Task: estimate the RPBE on r²SCAN+rVV10 geometries result for single Y atom on Se-deficient freestanding monolayer 1T-HfSe2, with a closest pair of Se atoms removed from the top and bottom surfaces (remark: not checked against measurements; may not be converged; the empty opening is metastable).
Answer: permeation barrier across the sheet, referenced to the landing site 1.29 eV and permeation barrier across the sheet, referenced to the lowest-energy site 1.28 eV

Q: What does PBEsol ΔSCF on r²SCAN geometries give for Al_Hf-La_Hf in HfZrO4 (Pc) (polar orthorhombic phase, Hf and Zr in alternate (001) planes, charge -2, atom: O with 1 Al at 1.85 Å, 1 Zr at 2.04 Å and 1 La at 2.31 Å, 1.8 Å from the defect) (remark: such values missed their lab check)?
A: The ΔEB(O 1s) relative to the same site in the perfect lattice is -0.50 eV and the ΔEB(O 1s) relative to the perfect-crystal O site average is -0.73 eV.

Task: estimate the PBEsol ΔSCF on HSE06 geometries result for a Si atom (bonded to 2 O at 1.65 to 1.69 Å, 1 N at 1.76 Å and 1 C at 1.90 Å; 1.9 Å from the defect's centre; 2.1 Å into the amorphous SiO2 from the interface at the Si face (0001) of 4H-SiC) at an O vacancy (charge +1; spin moment 1 μB; 2.0 Å into the amorphous SiO2 from the interface at the Si face (0001) of 4H-SiC) in a stack of SiO2/4H-SiC structure (polar faces) after nitridation (remark: atoms' shifts narrowly missed their lab check; one small model of the interface; atoms move off their sites; the carrier is trapped on other atoms nearby; the frozen core made Si's shifts 12% too large in test molecules).
Answer: Si 2p core-level shift in the initial-state approximation, with respect to the same atom in the absence of the defect -0.01 eV and ΔEB^final(Si 2p), screening term only, vs. the same atom without the defect -0.42 eV

Q: What does PBEsol give for the band of the Si-O stretch of OH bonded to Hf and Si (one mode per cell) at the reacting site after the step O-HfCl3* + MeOH → O-HfCl2(OMe)* + HCl (earlier: HfCl4 binds at O-H and loses Cl as HCl) on α-cristobalite SiO2(101) with 4.9 single silanols per nm² (1.6 nm² cell) (remark: not checked against measurements; the product may have lower forms; rough, from few k-points)?
A: The integrated IR absorption intensity per cell, summed over both in-plane polarisations is 200 km/mol.

Task: estimate the r²SCAN+rVV10 result for a surface O atom (bonded to 3 Zr, and to Zr of the adsorbate; 0.8 Å below the adsorbate-free surface's top heavy atom) beside intact adsorbed Zr(NMe2)4 on hydroxylated monoclinic ZrO2 (-111) facet with 4.5 μ-OH groups per nm² (surface coverage 0.75 nm⁻²) (remark: a bond of the surface opens).
Answer: smallest bond length d(O–Zr) 2.20 Å, d_max(O–Zr) 2.30 Å and d(O–Zr_ads) 2.24 Å

Q: What does PBEsol ΔSCF on r²SCAN+rVV10 geometries give for a surface Al atom (bonded to 5 O; 1.4 Å below the adsorbate-free surface's top heavy atom; one of 2 alike) beside reacted MoCl5 (turned into Cl5HMoO (with OH from the slab, with no bond to the surface)) on hydroxylated α-Al2O3(0001) (15.3 bridging OH/nm²) (surface coverage 0.73 nm⁻²) (remark: its lab check passed, but had no case like this; other products may be lower)?
A: The Al 2p3/2 relative binding energy (substrate line set to zero) is 0.42 eV.

Q: What does rev-vdW-DF2 give for the reaction CH3* → CH2* + H* on Si-terminated C54-TiSi2(111) precovered with 10.3 CH3 per nm² (1.36 nm² cell) (remark: this method missed its lab check on clean surfaces' barriers; the layer has a lower arrangement that the search missed; the surface itself rearranges; counts from the reactant's rearranged layer; may include a further rebuilding of the surface)?
A: The change in apparent activation energy relative to the clean surface, both measured from the gas phase is 0.81 eV.

Task: estimate the r2SCAN result for an O atom (of a hydroxyl; neighbours In at 2.11 Å (which has 5 O), Ga at 2.15 Å (5 O), In at 2.33 Å (6 O); H at 0.982 Å; 0.98 Å from the defect) at interstitial H (charge -1; as a hydroxyl; nearest metals Ga at 2.4 Å, Ga at 2.5 Å, In at 2.6 Å, In at 2.9 Å and Ga at 3.3 Å) in amorphous In-Ga-Zn oxide (In:Ga:Zn = 3:2:1) (remark: such values missed their lab check; a learned potential made the glass; metals trap two of the electrons, and in HSE06 such forms are almost never as stable as charge +1).
Answer: ¹⁷O quadrupolar coupling constant C_Q -5.76 MHz and quadrupolar asymmetry 0.60

Task: estimate the one-shot HSE06 on r²SCAN+rVV10 orbitals and geometries result for a free-standing (011)-oriented film of polar orthorhombic HfO2 (Pmn21, 5 cation layers thick) (indexed on a 3.4 × 5.1 × 3.8 Å cell, at -1.5% biaxial strain, bare, faces named by its polarization as cut) (remark: not checked against measurements; the film left that phase as it relaxed, and what it became depends on the search).
Answer: surface excess energy per unit area, averaged over both sides and referenced to the equally strained crystal 0.682 J m⁻² and energy difference ΔE relative to the undeformed monoclinic (P21/c) bulk crystal 336.8 meV per cation

Task: estimate the rev-vdW-DF2 result for solid Fe2(StBu)2(NO)4 (crystal of discrete molecules packed in C2/m, 1 f.u. in the primitive cell) (remark: this method missed its lab check on differences between like compounds; melting and decomposition are ignored; this method overstates metal-organics' vapor pressures, on average over tenfold; this functional's sublimation energies depend on the pseudopotentials).
Answer: log₁₀[p_vap(25 °C)/Pa] -1.8, log₁₀[p_vap(50 °C)/Pa] -0.3, log₁₀[p_vap(100 °C)/Pa] 2.2, log₁₀[p_vap(150 °C)/Pa] 4.0 and T_sub at a vapor pressure of 1 Torr 373 K

Q: What does HSE06 give for Ca on Al's site next to Ca on Al's site in wurtzite AlN (P63mc) (charge 0, spin 1, about C1 symmetry, nucleus: N with 3 Al at 1.90 to 1.95 Å and 1 Ca at 2.19 Å, 3.4 Å from the atom with the most spin)?
A: The integrated p spin density inside the atomic PAW sphere is 0.489 electrons.

Q: What does harmonic transition-state theory on optB88-vdW//rev-vdW-DF2 give for the reaction CH3C(O)O* → CH3CO* + O* on Pt(111) (remark: the same calculation in rev-vdW-DF2 missed its lab check on barriers)?
A: The base-10 logarithm of the forward reaction rate constant in s⁻¹ at 200 °C is -3.3, the base-10 logarithm of the forward reaction rate constant in s⁻¹ at 300 °C is -0.6, the base-10 logarithm of the forward reaction rate constant in s⁻¹ at 400 °C is 1.3 and the log10 of the reverse rate constant in s⁻¹ at 300 °C, per site at unit coverages is 5.2.

Q: What does r2SCAN give for V_Si-H_i in 4H-SiC (P63mc) (hexagonal Si site, spin moment 1 μB in charge state 0 and 2 μB in charge state -1) (remark: may be a broken-symmetry spin state; the spin is unsure)?
A: The generalised configuration coordinate offset ΔQ between the 0 and -1 charge states is 0.66 amu^½ Å and the largest atomic displacement between the 0 and -1 charge states is 0.06 Å.

Q: What does RPBE//rev-vdW-DF2 give for Ti(CH3)Cl3/Al3Ti(110) (Al termination, CH3 precoverage 7.1 nm⁻²) (slab cell with a surface area of 1.4 nm²) (remark: the same calculation in rev-vdW-DF2 missed its lab check on clean surfaces; an adsorbed state may be short-lived; the layer has a lower arrangement that the search missed; the search may have missed a lower arrangement of the layer; the layer is metastable)?
A: The chemisorption or physisorption energy (negative if bound) is 0.20 eV.

Q: What does LDA give for zb-GaN:Ca,Nb with Ca on 16.7% and Nb on 8.33% of cation sites (unstressed, disorder represented by a single Ga36Ca8Nb4N48 quasirandom cell) (remark: not checked against measurements)?
A: The ΔE vs. wurtzite (B4) is 84.5 meV per formula unit.

Task: estimate the LAK on r²SCAN geometries result for an H atom (of a hydroxyl; nearest O at 0.979 and 1.81 Å; its O has Zn at 1.94 Å (which has 4 O), In at 2.13 Å (3 O)) at interstitial H (charge -1; as a hydroxyl; nearest metals Zn at 2.6 Å, In at 2.7 Å, Ga at 2.8 Å, Zn at 2.8 Å and In at 2.8 Å) in amorphous indium gallium zinc oxide with an atomic ratio of In:Ga:Zn = 5:1:6 (remark: such values missed their lab check, which had only other elements; a learned potential made the glass; it may ionize in a larger cell; metals trap two of the electrons, and in HSE06 such forms are almost never as stable as charge +1).
Answer: C_Q(²H) 0.247 MHz and quadrupolar asymmetry 0.09

Task: estimate the r²SCAN+rVV10 result for terbium-doped tetragonal Hf0.5Zr0.5O2 (space group P42/nmc) with Tb on 6.25% of its cation sites and compensating vacancies on 1.56% of its O sites (unstressed, disorder represented by a single Hf15Zr15Tb2O63 quasirandom cell).
Answer: ECN(Tb) 7.8, average bond length of Tb 2.333 Å, ECN(Hf) 6.6, average bond length of Hf 2.137 Å, ECN(Zr) 6.9 and average bond length of Zr 2.162 Å

Q: What does r²SCAN ΔSCF on r²SCAN+rVV10 geometries give for a C atom (in CH3; bonded to 3 H, and to 3 W of the surface; one of 3 alike) of the adsorbed product of the step AlMe* → Al* + Me* (earlier: AlMe3 monomer dissociates at its bond to Me, then the fragment gives Me to the face) on clean W(110) surface (surface coverage 0.88 nm⁻²) (remark: its lab check passed, but had no case like this; the product may have lower forms)?
A: The C 1s core-level binding energy (CLBE, Fermi-level reference, aligned to one measured peak) is 284.43 eV.

Task: estimate the optB88-vdW//rev-vdW-DF2 result for Ru(chd)(CO)3 adsorbed on Al-terminated RuAl(100) precovered with 1.2 chd per nm² (1.61 nm² cell, chd: 1,3-cyclohexadiene) (remark: the same calculation in rev-vdW-DF2 missed its lab check on clean surfaces).
Answer: chemisorption or physisorption energy (negative if bound) -1.62 eV and shift in adsorption energy vs. the clean surface (positive if weaker) -0.21 eV

Task: estimate the PBEsol (partly with r²SCAN force constants) + T-matrix and Boltzmann transport result for the point defect Au_Ga in beta-Ga2O3 (C2/m) (octahedral Ga position, charge q = 0, defect density 1e20 cm⁻³) (remark: the same calculation in r2SCAN missed its lab check; the longest shear waves are probably too slow).
Answer: average phonon-defect scattering rate at 1 THz 0.72 ns⁻¹

Q: What does ωB97M-V//r²SCAN+rVV10 give for the reaction MgCl2(N2H4)2* + 2 H* (on O) → Mg vacancy holding 2 H + MgCl2(N2H4)2(g) at a top Mg atom (originally bonded to 5 O) on clean (100) surface of MgO (1.41 nm² slab cell) (remark: not checked against measurements; a state may be metastable)?
A: The desorption energy (E_des) of the etch product is 3.01 eV.

Q: What does LAK ΔSCF on r²SCAN geometries give for an O atom (of a hydroxyl; neighbours Ga at 1.88 Å (which has 4 O), Zn at 2.00 Å (3 O); H at 0.983 Å; 0.98 Å from the defect) at two interstitial H from a split H2 (charge 0; as one H on metal and a hydroxyl; the metals nearest to either H are Zn at 1.7 Å, Zn at 1.7 Å, Zn at 2.3 Å, Ga at 2.4 Å and Ga at 2.6 Å) in a-InGaZnO4 (low density, 5.53 g/cc) (remark: a learned potential made the glass)?
A: The ΔBE(O 1s) relative to the O mean in the defect-free film is 1.20 eV.

Q: What does RPBE on rescaled rev-vdW-DF2 geometries give for one hafnium atom incorporated on the cobalt sublattice of CoSi2 at 3.8 Å below the Co/Si-terminated (110) face (off-site relaxation of Hf) (remark: the same calculation in rev-vdW-DF2 missed its lab check on pure metals)?
A: The formation energy of substitutional Hf on the Co site, referenced to solid Hf and ferromagnetic solid Co is 2.19 eV.

Task: estimate the r2SCAN result for N on O's site near the interface of SiO2 on the polar faces of GaN (6.0 Å into the amorphous SiO2 from interface 2, the N face, (000-1), of GaN against SiO2, at a site bonded to 2 Si, Fermi level at the VBM of GaN, against N2 molecules and O2 molecules) (remark: one site in one model; a lower electronic state wasn't relaxed; includes a wider rearrangement of the stack; not converged with the cell's size; not checked against measurements).
Answer: formation energy (q = +3) 3.76 eV